| Crystal | System | Theory | Remark | Thermochemical threshold Eth(0 K) [eV] |
|---|---|---|---|---|
| the gas-phase dissociative electron attachment e⁻ + P(NEt2)2(OH) → P(NEt2)(OH) + NEt2⁻ | - | B2GP-PLYP-D3(BJ)//ωB97X-D3(BJ) | not checked against measurements | 2.33 |
| the gas-phase dissociative ionization e⁻ + Sc(NH2)(OiPr)2 → Sc(OiPr)2 + NH2⁺ + 2 e⁻ | - | r2SCAN-D4//ωB97X-D3(BJ) | not checked against measurements | 15.13 |
| electron-attachment-induced cleavage of vapor-phase TiCl3(NCO) into neutral TiCl2(NCO) and the atomic chlorine anion | - | CCSD(T)//ωB97X-D3(BJ) | not checked against measurements; some of this molecule's thresholds have a large triples correction | 0.49 |
| gas-phase dissociative ionization e⁻ + PdH(hfac) → Pd(hfac) + H⁺ + 2 e⁻ | hfac: hexafluoroacetylacetonato | r2SCAN-D4//ωB97X-D3(BJ) | not checked against measurements | 15.89 |
| the gas-phase dissociative ionization e⁻ + LaH(NEtMe)2 → LaH(NEtMe)⁺ (rearranged) + NEtMe + 2 e⁻ | - | PBE0-D3(BJ)//ωB97X-D3(BJ) | not checked against measurements | 8.37 |
| electron-induced heterolytic cleavage SeH(NiPr2) → Se(NiPr2)⁺ + H⁻ in the gas phase | - | r2SCAN-D4//ωB97X-D3(BJ) | not checked against measurements | 9.10 |
| gas-phase ion-pair formation e⁻ + GaMe3(py) → GaMe2(py)⁺ + CH3⁻ + e⁻ | py: pyridine | B2GP-PLYP-D3(BJ)//ωB97X-D3(BJ) | not checked against measurements | 7.78 |
| gas-phase dissociative ionization e⁻ + Hf(NMe2)(OH)3 → Hf(OH)3 + NMe2⁺ (rearranged) + 2 e⁻ | - | ωB97M-V//ωB97X-D3(BJ) | not checked against measurements | 9.73 |
| the gas-phase dissociative ionization e⁻ + ZrCl3(NiPr2) → ZrCl3 + NiPr2⁺ (rearranged) + 2 e⁻ | - | ωB97M-V//ωB97X-D3(BJ) | not checked against measurements | 8.54 |
| gas-phase dissociative ionization e⁻ + P(NH2)(NHtBu)2 → P(NH2)(NHtBu) + NHtBu⁺ (rearranged) + 2 e⁻ | - | r2SCAN-D4//ωB97X-D3(BJ) | not checked against measurements | 7.97 |
| gas-phase ion-pair formation e⁻ + Nb(O)H(OiPr)2 → NbH(OiPr)2⁺ + O⁻ + e⁻ | - | B2GP-PLYP-D3(BJ)//ωB97X-D3(BJ) | not checked against measurements | 12.68 |
| gas-phase dissociative ionization e⁻ + Ir(allyl)(CO)2 → Ir(allyl)(CO)⁺ + CO + 2 e⁻ | - | CCSD(T)//ωB97X-D3(BJ) | not checked against measurements | 10.00 |
| the gas-phase dissociative ionization e⁻ + Y(NH2)(NEtMe)2 → Y(NEtMe)2 + NH2⁺ + 2 e⁻ | - | r2SCAN-D4//ωB97X-D3(BJ) | not checked against measurements | 15.05 |
| gas-phase ion-pair formation e⁻ + W(CO)5(PMe3) → W(CO)5⁻ + PMe3⁺ + e⁻ | - | ωB97M-V//ωB97X-D3(BJ) | not checked against measurements | 7.99 |
| gas-phase dissociative ionization e⁻ + GeH3(hmds) → GeH2(hmds) + H⁺ + 2 e⁻ | hmds: bis(trimethylsilyl)amido | B2GP-PLYP-D3(BJ)//ωB97X-D3(BJ) | not checked against measurements | 16.98 |
| the gas-phase dissociative ionization e⁻ + AsMe2(NiPr2) → AsMe2 + NiPr2⁺ (rearranged) + 2 e⁻ | - | ωB97M-V//ωB97X-D3(BJ) | not checked against measurements | 6.95 |
| gas-phase dissociative electron attachment e⁻ + ScCl3(NMe3) → ScCl3⁻ + NMe3 | - | PBE0-D3(BJ)//ωB97X-D3(BJ) | not checked against measurements | -0.04 |
| the gas-phase ion-pair formation e⁻ + ScH(iPr)2 → Sc(iPr)2⁺ (rearranged) + H⁻ + e⁻ | - | B2GP-PLYP-D3(BJ)//ωB97X-D3(BJ) | not checked against measurements | 7.46 |
| gas-phase ion-pair formation e⁻ + Te(NMe2)(OH) → Te(OH)⁻ + NMe2⁺ (rearranged) + e⁻ | - | r2SCAN-D4//ωB97X-D3(BJ) | not checked against measurements | 6.03 |
| gas-phase dissociative electron attachment e⁻ + GaMe2(tBu) → GaMe(tBu)⁻ + CH3 | - | CCSD(T)//ωB97X-D3(BJ) | not checked against measurements | 2.02 |
| electron-attachment-induced cleavage of vapor-phase SiH(NiPr2) into neutral Si(NiPr2) and the atomic hydrogen anion | - | CCSD(T)//ωB97X-D3(BJ) | not checked against measurements | 2.50 |
| gas-phase dissociative electron attachment e⁻ + TaO(OH)(OtBu)2 → TaO(OH)(OtBu) + OtBu⁻ | - | PBE0-D3(BJ)//ωB97X-D3(BJ) | not checked against measurements | 3.37 |
| dissociative (e,2e) ionization of gas-phase WF5(NH2) to NH2⁺ and neutral WF5 | - | CCSD(T)//ωB97X-D3(BJ) | not checked against measurements | 14.50 |
| gas-phase dissociative electron attachment e⁻ + PMe2(SiMe3) → PMe(SiMe3)⁻ + CH3 | - | B2GP-PLYP-D3(BJ)//ωB97X-D3(BJ) | not checked against measurements | 1.68 |